DFT results

crystal & symmetry & system & theory & result \\
\hline
Cl$_7$CsTi$_2$ & P2$_1$/m, monoclinic & at 600 kelvin & r²SCAN+U+rVV10 & median group velocity of heat-carrying phonons along the direction of lowest thermal conductivity 1.1 km s⁻¹; median lifetime of heat-carrying phonons along the direction of lowest thermal conductivity 3.5 ps \\
double perovskite Ca$_2$INaO$_6$ & - & - & HSE06 & high-frequency dielectric constant 3.05; refractive index n 1.75; birefringence Δn 0.023; reflectivity below the band gap 0.074; α$_{el}$ 12.3 Å³ per formula unit \\